- a-Si₃N₄ with an areal density of 4.3 per nm² for NH₂ and 4.3 per nm² for NH, inhibitor layer of butanal (bound by butanal → C4H8O*, opening a bond of the surface), 1.16 nm² periodic slab model: ωB97M-V//r2SCAN+rVV10 (remark: r2SCAN+rVV10 missed its lab check on layers' densities and losses; one more molecule would fit; one patch of a glass that a learned potential made; the slab has a lower form; this layer may not form) saturation density of molecules, until sites are exhausted or further molecules bind over 0.5 eV more weakly than the first 0.9 molecules per nm²
- amorphous HfO2 with 6.7 F per nm², inhibitor layer of butanethiol (bound by BuSH + F* → C4H9S* + HF), 1.19 nm² cell: rev-vdW-DF2//r2SCAN+rVV10 (remark: r2SCAN+rVV10 missed its lab check on layers' densities and losses; one patch of a glass that a learned potential made; sensitive to the site; the full layer is unfavourable at 200 °C and 100 Pa; the slab has a lower form; this layer may not form) saturation density of molecules, until sites are exhausted or further molecules bind over 0.8 eV more weakly than the first 4.2 molecules per nm²
- amorphous Al₂O₃ with 7.2 OH/nm², inhibitor layer of benzotriazole (bound by benzotriazole + OH* → C6H4N3* + H2O), 1.11 nm² periodic slab model: rev-vdW-DF2//r2SCAN+rVV10 (remark: r2SCAN+rVV10 missed its lab check on layers' densities and losses; one patch of a glass that a learned potential made; the slab has a lower form) saturation density of molecules, until sites are exhausted or further molecules bind over 0.8 eV more weakly than the first 3.6 molecules per nm²
- pristine W(110), inhibitor layer of pyridine (bound by pyridine → C5H4N* + ½ H2), 1.48 nm² periodic slab model: r2SCAN+rVV10 (remark: this method missed its lab check on layers' densities and losses) saturation density of molecules, until sites are exhausted or further molecules bind over 2.0 eV more weakly than the first 4.7 molecules per nm²
- pristine Ru(0001), inhibitor layer of diethyl disulfide (bound by Et2S2 → 2 C2H5S*), 1.57 nm² periodic slab model: r2SCAN+rVV10 (remark: this method missed its lab check on layers' densities and losses) saturation density of molecules, until sites are exhausted or further molecules bind over 2.2 eV more weakly than the first 2.5 molecules per nm²
- amorphous SiO₂ with 4.1 OH/nm², inhibitor layer of hexamethyldisilazane (bound by SiMe3(NHSiMe3) + H* → SiC3H9* + SiC3H11N), 1.45 nm² periodic slab model: r2SCAN+rVV10 (remark: this method missed its lab check on layers' densities and losses; one patch of a glass that a learned potential made; the slab has a lower form) saturation density of molecules, until sites are exhausted or further molecules bind over 0.5 eV more weakly than the first 2.8 molecules per nm²
- bare TiN(100), inhibitor layer of pyrrole (bound by pyrrole → C4H4N* + ½ H2), 1.78 nm² cell: r2SCAN+rVV10 (remark: this method missed its lab check on layers' densities and losses) saturation density of molecules, until sites are exhausted or further molecules bind over 0.7 eV more weakly than the first 3.9 molecules per nm²
- pristine Mo(110), inhibitor layer of trichloro(propyl)silane (bound by Si(nPr)Cl3 → SiC3H7* + 3 Cl*), 1.54 nm² periodic slab model: rev-vdW-DF2//r2SCAN+rVV10 (remark: r2SCAN+rVV10 missed its lab check on layers' densities and losses; the first product reacted further) saturation density of molecules, until sites are exhausted or further molecules bind over 2.1 eV more weakly than the first 2.0 molecules per nm²
- pristine Cu(111), inhibitor layer of trimethylamine (bound by NMe3 → C3H8N* + ½ H2), 1.48 nm² periodic slab model: r2SCAN+rVV10 (remark: this method missed its lab check on layers' densities and losses; the full layer is unfavourable at 200 °C and 100 Pa; this layer may not form) saturation density of molecules, until sites are exhausted or further molecules bind over 0.5 eV more weakly than the first 2.7 molecules per nm²
- model native oxide of Mo: a-MoO₃, 4.1 OH nm⁻², inhibitor layer of butylphosphonic acid (bound by BuPO3H2 + OH* → PC4H10O3* + H2O), 1.46 nm² periodic slab model: HSE06-D3(BJ)//r2SCAN+rVV10 (remark: r2SCAN+rVV10 missed its lab check on layers' densities and losses; one patch of a glass that a learned potential made; sensitive to the site; some protons have moved) saturation density of molecules, until sites are exhausted or further molecules bind over 0.5 eV more weakly than the first 2.0 molecules per nm²
- bare (001) face of TiSi₂ in the C54 structure (Strukturbericht notation), inhibitor layer of acetylacetone (enol) (bound by Hacac → C5H7O2* + H*), 1.57 nm² periodic slab model: r2SCAN+rVV10 (remark: this method missed its lab check on layers' densities and losses; the slab has a lower form) saturation density of molecules, until sites are exhausted or further molecules bind over 1.7 eV more weakly than the first 2.6 molecules per nm²